DFT results

compound & system & functional & remark & IR intensity per cell with the field normal to the surface [km/mol] \\
\hline
α-cristobalite SiO2(101) with 4.9 single silanols per nm² & band of the rock of CH3 bonded to C (the 4th highest in wavenumber of 5 such; one mode per cell) at the reacting site after the step O-SiMe3* + [AlMe2(OiPr)]2 → O-Al2Me3(OiPr)2* + SiMe4 (earlier: SiMe3(NMe2) binds at O-H and loses NMe2 as HNMe2), 1.6 nm² cell & r2SCAN+rVV10 & not checked against measurements; the product may have lower forms & 0.4 \\
otherwise H-terminated Si(001)-2×1 & band of the umbrella of GeH3 bonded to Ge (one mode per cell) at the reacting site after the step Ge2H6(g) → Ge2H5* + H* (at the two atoms of one dimer (bare Si and bare Ge)), supercell cross-section 2.4 nm² & rev-vdW-DF2 & not checked against measurements; the product may have lower forms & 1.7 \\